Simulation summary

| compound | symmetry | method | remark | net magnetic moment μ [μ_B/atom] |
|---|---|---|---|---|
| cubic Cs₂Pb₂O₃ | #199 | r2SCAN | - | 0.0 |
| ThOF | F-43m | r2SCAN+rVV10 | the magnetic order is undecided | 0.2 |
| rhombohedral NdCdOBr₃ | #166 | r2SCAN+rVV10 | 4f moments left out | 0.0 |
| cubic Mg₂IrPt | #225 | PBEsol | - | 0.0 |
| LaAuCd | P-62m | r2SCAN | - | 0.0 |
| rhombohedral NaBa(BH₄)₂ | #166 | r2SCAN | - | 0.0 |
| hexagonal YAuGe | #187 | BEEF-vdW | - | 0.0 |
| LiGaO2 | Fd-3m | r2SCAN | - | 0.0 |
| monoclinic K₂PbSnO₃ | #4 | r2SCAN | - | 0.0 |
| RaPbF4 | Cm | HSE06 | - | 0.0 |
| rhombohedral Na₂LiAlF₆ | #146 | r2SCAN+rVV10 | - | 0.0 |
| orthorhombic Li₄TaAs₃ | #73 | r2SCAN | - | 0.0 |